Simulation summary

Calculations on Cu5AgO2 [Cm, #8] with MACE-MPA-0 (machine-learned potential) (remark: doubtful: the cell and its end members may not have kept one structure) yield an Ag3O–Cu3O mixing energy (P-31m endmembers as reference) of 7.727 meV atom⁻¹.